DFT results

Crystal, Space group, System, Theory, Result
F₅NaORb₂V, "I4mm, tetragonal", temperature: 300, r2SCAN+U, "4-phonon to total scattering rate ratio τ_4ph⁻¹/τ_tot⁻¹ for heat-carrying modes (phonon BTE, r2SCAN+U, 300 K) 16.7 %; mean free path at which the normalized cumulative κ_ph reaches 0.5 at 300 K in r²SCAN+U BTE calculations 20.2 nm"
zinc aluminum chromium oxide (ZnAlCrO₄), "P4₁22, tetragonal", temperature: 300, r2SCAN+U, "4-phonon to total scattering rate ratio τ_4ph⁻¹/τ_tot⁻¹ for heat-carrying modes (phonon BTE, r2SCAN+U, 300 K) 3.0 %; mean free path at which the normalized cumulative κ_ph reaches 0.5 at 300 K in r²SCAN+U BTE calculations 172.8 nm"
calcium silver oxide (CaAg₂O₄), "I4₁/a, tetragonal", -, r2SCAN+U, "4-phonon to total scattering rate ratio τ_4ph⁻¹/τ_tot⁻¹ for heat-carrying modes (phonon BTE, r2SCAN+U, 300 K) 4.0 %"
Gd3CuO6, P-1, "temperature: 300, grain: 50", r2SCAN+U, "4-phonon to total scattering rate ratio τ_4ph⁻¹/τ_tot⁻¹ for heat-carrying modes (phonon BTE, r2SCAN+U, 300 K) 13.5 %; mean free path at which the normalized cumulative κ_ph reaches 0.5 at 300 K in r²SCAN+U BTE calculations 16.6 nm; κ_L/κ_L,bulk for 50 nm grains at 300 K (r2SCAN+U) 69.3 %"